Within r2SCAN+rVV10, BaTiS3 (space group P21/m) is found to have an elastic constant C46 of -5.1 GPa.

Within r2SCAN, CaSc2O4 (space group Cmcm, orthorhombic) is found to have an elastic constant C11 of 354 GPa, an elastic constant C12 of 75.1 GPa, an elastic constant C13 of 71.5 GPa, an elastic constant C22 of 294 GPa, an elastic constant C23 of 124 GPa and an elastic constant C33 of 268 GPa.